Simulation summary

When the reaction Hf(CH3)2Cp2* → Hf(CH3)Cp2* + CH3* on Si-terminated HfSi(210) (axes b < c < a) is calculated with rev-vdW-DF2 (remark: the barrier may be too low, as DFT didn't follow the whole path), the Hf-C distance in the transition state (breaking bond) is 3.19 Å, the magnitude of the transition state's imaginary frequency (rigid slab) is 104 cm-1, the net Bader charge on the adsorbate in the transition state is -0.25 e and the zero-point correction to the forward barrier is -0.01 eV.